Simulation summary

compound & space group & functional & remark & formation energy from the elements [eV atom⁻¹] \\
\hline
Sc$_{2}$Te$_{3}$ & Fddd, No. 70 & vdW-DF3-opt2 & - & -1.26 \\
Mg3WO6 & R3 & GGA-PBEsol & - & -2.62 \\
V$_{2}$Ni$_{3}$Pd$_{3}$ & Fmmm, No. 69 & MACE-MPA-0 (machine-learned potential) & - & -0.14 \\
TaSn$_{2}$ & Fddd, No. 70 & LDA & doubtful: it includes the strain energy of another functional's geometry & -0.09 \\
Na2CdPbO4 & P2/m & GGA-PBEsol & - & -1.32 \\
Mg$_{5}$ZnS$_{4}$Te$_{2}$ & P3m1, No. 156 & HSE06 & - & -1.21 \\
TaNb$_{2}$Ni$_{2}$Al$_{7}$ & Cm, No. 8 & MACE-MPA-0 (machine-learned potential) & - & -0.31 \\
ordered PbS$_{0.2}$Se$_{0.8}$ & C2/m, No. 12 & HSE06 & - & -0.60 \\
Zn$_{2}$As$_{2}$O$_{7}$ & P-1, No. 2 & MACE-MPA-0 (machine-learned potential) & - & -1.45 \\
RhSBr & P3m1, No. 156 & BEEF-vdW & - & -0.52 \\
CaNiPH & P63mc & RPA@r²SCAN & - & -0.57 \\
PbHf$_{2}$ZrO$_{7}$ & P2$_{1}$/m, No. 11 & GGA-PBEsol & - & -3.14 \\
Mg$_{2}$AsN$_{3}$ & Cmc2$_{1}$, No. 36 & AM05 & doubtful: it includes the strain energy of another functional's geometry & -0.55 \\
Ti2Ni12Si7 & P-3 & HSE06 & doubtful: it includes the strain energy of another functional's geometry & -0.61 \\
C$_{6}$H$_{14}$N$_{4}$O$_{4}$Te$_{2}$ & P-1, No. 2 & rVV10 & - & -0.36 \\
Ir$_{3}$PtAl$_{4}$ & R-3m, No. 166 & TM & - & -0.86 \\
PdTl$_{6}$ & P4/mmm, No. 123 & SevenNet-l3i5 (machine-learned potential) & - & -0.03 \\
PbHg4Se2Te3 & I-4m2 & AM05 & doubtful: it includes the strain energy of another functional's geometry & -0.20 \\
TaV$_{2}$S$_{3}$Se$_{3}$ & Cm, No. 8 & rev-vdW-DF2 & - & -0.92 \\
Rb2CdGe & Cmcm & WC & doubtful: it includes the strain energy of another functional's geometry & -0.11 \\
Li$_{2}$GeTe$_{3}$ & Imm2, No. 44 & PET-OMat-S (machine-learned potential) & - & -0.52 \\
HfV$_{3}$O$_{6}$ & R-3, No. 148 & r²SCAN & - & -2.88 \\
NbWS$_{4}$ & R3m, No. 160 & rev-vdW-DF2 & - & -1.08 \\
Hf$_{3}$PtCu$_{2}$Zn$_{3}$ & P-62m, No. 189 & r²SCAN & - & -0.42 \\